Calculated properties

Zn<sub>6</sub>CdTe<sub>7</sub> (R3m); MACE-MPA-0 (machine-learned potential); softest optical mode frequency at q = 0 (negative if unstable) 19.66 cm^-1
Al<sub>2</sub>Ga<sub>4</sub>As<sub>5</sub>Sb (P3m1); PBE0; calculated direct gap E<sub>g</sub>,dir 1.433 eV
ZnCd<sub>2</sub>CaTe<sub>4</sub> (I-4); r2SCAN; crystal density 4.903 g/cm³; average nearest-neighbour interatomic distance 2.764 Å; cell length a 6.554 Å; cell length c 13.26 Å; ⟨d<sub>NN</sub>⟩ (Ca site, 4-fold coordination) 3.032 Å
Bi<sub>2</sub>Mg<sub>2</sub>O<sub>7</sub> (C2/m); r2SCAN; crystal density 5.921 g/cm³; average nearest-neighbour interatomic distance 2.010 Å; cell length a 6.804 Å; lattice parameter b 9.139 Å; cell length c 5.334 Å; β (conventional cell) 101.9 degrees